Within r²SCAN, NbN (Fm-3m) (in uniaxial strain normal to (100), lateral lattice held) (remark: in r2SCAN the structure is unstable, or nearly so, even before it's strained) is found to have an in-plane normal stress along [010] at maximum stress (tension positive) of 18.9 GPa, a normal stress σ acting in the plane at 90° to [010], at the highest point of the stress-strain curve (σ > 0 in tension) of 18.9 GPa, a shortest interatomic distance d(Nb–N) at the highest stress for pairs that were neighbours before straining of 2.21 Å and a maximum Nb–N bond length at peak stress (bonds as defined in the unstrained crystal) of 2.54 Å.